SiBr4 adsorbed on Si-terminated Mo5Si3(110) / detailed balance with unit sticking on rev-vdW-DF2 (remark: this method missed its lab check on binding energies) / log10 k_des(200 °C) in s⁻¹: 11.9 / log10 k_des(300 °C) in s⁻¹: 12.6 / log10 k_des(400 °C) in s⁻¹: 13.1
vapor-phase elimination of atomic Br from WBr3 to give WBr2 / ωB97M-V//ωB97X-D3(BJ) (remark: not checked against measurements) / BDE at 0 K: 3.72 eV
S/Ru(0001) with 15.9 S atoms nm⁻² adsorbed on the originally clean surface, 0.76 nm² surface cell / r2SCAN+rVV10 (remark: a rebuilt layer, which a real surface needn't reach; from a provisional projection) / avg. ICOHP(Ru–Ru) of intact backbonds before modification (lifted surface Ru bound to 4 added S): -1.50 eV / average ICOHP of the intact back bonds to Ru after modification, for a lifted surface Ru atom bonded to 4 added S: -0.84 eV
aqueous oxidation of the Si-Si bond of Si(OSiH3)(SiH3)2-SiH3 (a cluster model of silicon under its native oxide) by peracetic acid, 3 additional explicit water molecules, 1 M etchant, stepwise oxidation / r2SCAN-D4/SMD//B3LYP-D4 (remark: this method missed its lab check) / free energy of the pre-reaction complex with respect to the isolated reactants at 25 °C: 26.2 kJ mol⁻¹ / free energy of the adduct intermediate relative to the isolated reactants at 25 °C: 62.4 kJ mol⁻¹ / TS2 free energy relative to the sum of the isolated reactants (Si-O forms as Si-Si and O-O break with H transfer, T = 25 °C): 60.7 kJ mol⁻¹ / relative Gibbs energy of the post-reaction complex (25 °C, separated reactants as zero): -479.0 kJ mol⁻¹
a rearranged form of amorphous InGaZnO4 with OH, after replacing 3.4 OH per nm² by Br, 1.16 nm² cell / r2SCAN+rVV10 (remark: a rebuilt layer, which a real surface needn't reach; from a provisional projection; one patch of a glass that a learned potential made) / baseline mean ICOHP per surviving In–O back bond, prior to modification, surface In that goes on to bond 1 added Br: -3.31 eV / final-state average ICOHP of the unbroken back bonds to O of surface In atoms having 1 added Br neighbours: -3.65 eV
CH3C(CH3)N* dissociation to CH3C(CH2)N* + H* at the (111) surface of molybdenum / harmonic transition-state theory on rev-vdW-DF2 (remark: this method missed its lab check on barriers) / base-10 logarithm of the forward reaction rate constant in s⁻¹ at 200 °C: 9.3 / base-10 logarithm of the forward reaction rate constant in s⁻¹ at 300 °C: 9.9 / base-10 logarithm of the forward reaction rate constant in s⁻¹ at 400 °C: 10.4 / lg(k_rev/s⁻¹) at 300 °C, site-normalised, unit coverages: 4.5
rock-salt AlN doped with 25 at.% Y (cation basis), no applied stress, one SQS realization with cell contents Al36Y12N48 / r2SCAN+rVV10 (remark: not checked against measurements) / unit-cell dimension a: 4.334 angstrom
alpha-quartz SiO2 in P3221, Cu on Si's site, charge -1, spin 1, about C2 symmetry, nucleus: Cu with 4 O at 1.81 to 1.82 Å, part of the defect and with the most spin / PBEsol on HSE06 geometries (remark: not checked against measurements) / e²Qq/h for ⁶³Cu: -60.1 MHz
amorphous indium gallium zinc oxide with an atomic ratio of In:Ga:Zn = 1:3:2, without defects / HSE06 ΔSCF on r2SCAN geometries (remark: such values missed their lab check; a learned potential made the glass) / change in the mean binding-energy difference O 1s less Ga 2p (relative to crystalline β-Ga2O3, mean over 6 quenched samples): -0.20 eV / change in the mean binding-energy difference O 1s less Ga 2p (relative to crystalline β-Ga2O3, lowest of 6 quenched samples): -0.29 eV / change in the mean binding-energy difference O 1s less Ga 2p (relative to crystalline β-Ga2O3, highest of 6 quenched samples): -0.07 eV / 1-standard-deviation spread of the change in the mean oxygen 1s minus gallium 2p binding energy difference over 6 quenched samples: 0.08 eV / change in the mean binding-energy difference O 1s less In 3d (relative to crystalline In2O3, mean over 6 quenched samples): 0.21 eV / change in the mean binding-energy difference O 1s less In 3d (relative to crystalline In2O3, lowest of 6 quenched samples): 0.04 eV
clean W(100), one impact of a neutral 8 eV He atom, normally incident, aimed 1.27 Å from a top-layer W atom and 1.01 Å from one 1.5 Å deep, substrate temperature 0 K, depths relative to the highest substrate atom, negative above it / r2SCAN molecular dynamics (remark: one trajectory, not a mean) / projectile dNN (t = 19.6 fs): 1.70 angstrom / projectile dNN (t = 24.9 fs): 1.54 angstrom / projectile dNN (t = 34.2 fs): 1.81 angstrom / projectile dNN (t = 41.9 fs): 2.37 angstrom / projectile dNN (t = 49 fs): 3.15 angstrom / projectile dNN (t = 55.8 fs): 3.63 angstrom
the gas-phase dissociative electron attachment e⁻ + SiEtF2 → SiF2⁻ + C2H5 / CCSD(T)//ωB97X-D3(BJ) (remark: not checked against measurements) / thermodynamic threshold energy at 0 K: 1.34 eV
amorphous TiO2 surface with an OH density of 4.1 nm⁻², reaction Mo(MeCp)(CO)2(NO) → Mo(MeCp)(CO)(NO)* + CO (Mo(MeCp)(CO)2(NO) = dicarbonyl(methylcyclopentadienyl)(nitrosyl)molybdenum), 1.46 nm² supercell / r2SCAN+rVV10 (remark: one patch of a glass that a learned potential made) / interatomic distance across the newly formed Mo–O bond in the relaxed product: 2.10 angstrom
β-Si3N4(0001) functionalized with NH2 at 6.0/nm² and NH at 6.0/nm², band of the antisymmetric N-H stretch of hydrogen-bonded NH2 bonded to Si (one mode per cell) at the reacting site after the step N-H* + MoF6 → N-MoF5* + HF, cell area 1.5 nm² / rev-vdW-DF2 (remark: the product may have lower forms) / average bond length for the stretching mode: 1.022 angstrom
gaseous ScMe2(OH)⁻, doublet, anion of: hydroxodimethylscandium / ωB97X-D3(BJ) / ZPVE: 2.119 eV
O-transfer channel of the gas-phase MoOCl4 + CO reaction leading to MoCl4 + CO2 / CCSD(T)//ωB97X-D3(BJ) (remark: the same calculation in ωB97M-V missed its lab check on activation energies; a far lower saddle may exist; its basis overbinds saddles with such heavy atoms, so the barrier is probably too low) / ΔH‡ (298 K, triplet path, vs. separated reactants): 253.9 kJ mol⁻¹
freestanding HfO2 membrane with (101) faces and 8 cation layers, derived from the polar oIII polymorph (Pca2_1), polar axis ∥ c, surface O-to-F exchange (2 F per O) at a coverage of 2 exchanged O per 36 Å² on each face / r2SCAN+rVV10 (remark: not checked against measurements; it may have no barrier to the lower form; only metastable) / mean bond length of F bound to 1 cation (at the polarization's negative face): 1.89 Å / mean Bader charge of F bound to 1 cation (at the polarization's negative face): -0.67 e / mean bond distance from F to its 2 nearest-neighbor cations at the surface the polarization points away from: 2.13 angstrom / mean Bader charge qB of fluorine with 2 cation neighbours at the negatively polarised face: -0.75 e / mean bond distance from O to its 3 nearest-neighbor cations at the surface the polarization points away from: 2.05 angstrom / mean Bader charge qB of oxygen with 3 cation neighbours at the negatively polarised face: -1.29 e